InGaZnO$_{4}$ in a low-density amorphous state at 4.75 g/cm³, O atom (bonded to 1 Ga and 2 Zn; 3.65 Å from the defect) at interstitial H (charge -1; as a hydroxyl; nearest metals Ga at 2.6 Å, In at 2.9 Å, In at 3.0 Å, Ga at 3.8 Å and Zn at 3.8 Å)
functional: HSE06 on r2SCAN geometries
remark: such values missed their lab check; a learned potential made the glass; metals trap two of the electrons, and in HSE06 such forms are almost never as stable as charge +1
quadrupole coupling C_Q of ¹⁷O: 4.77 MHz